When orthorhombic Nb2VIr (Ama2, No. 40) is calculated with r²SCAN+SOC, the volume per atom is 15.9 Å3/atom.